DFT results

Compound	Symmetry	System	Method	Remark	Valence band maximum below the vacuum level [eV]
ordered Sb2S0.5Se0.5Te2	-	neutral tellurium vacancy (site 1 of 4) in a sheet, 20-atom simulation cell	DFT-HSE06	doubtful	4.6
(11-20) YZnAsO surface	No. 166	slab thickness = 5.9 Å	DFT-HSE06	-	4.6
(11-20) ordered Cd0.25Hg0.5Zn0.25S surface	No. 156	slab thickness = 6.1 Å	DFT-HSE06	-	6.4
CaGe2As2	No. 166	freestanding sheet, 1-layer slab	r²SCAN+rVV10	-	4.7
(100) GaAl3BAs5 surface	No. 44	slab thickness = 7.7 Å	DFT-HSE06	-	5.4
NiTa2F12	P-1	sheet, 2 layers	HSE03	-	10.1
PdCuBr6	No. 12	freestanding sheet, 1-layer slab	r²SCAN+D3(BJ)	-	6.5
(11-20) β-SrCN2 surface	No. 166	slab thickness = 5.9 Å	SG4	-	3.5